First-principles data

Task: estimate the HSE06 on r²SCAN geometries result for an O atom (bonded to 1 In, 1 Ga and 2 Zn; 2.73 Å from the defect) at interstitial H (charge -1; as a hydroxyl; nearest metals Zn at 2.3 Å, In at 2.5 Å, In at 2.6 Å, In at 2.7 Å and In at 2.9 Å) in amorphous InGaZnO4 (cooled at 270 K/ps) (remark: such values missed their lab check; a learned potential made the glass; metals trap two of the electrons, and in HSE06 such forms are almost never as stable as charge +1).
Answer: nuclear quadrupole coupling constant C_Q of ¹⁷O -4.39 MHz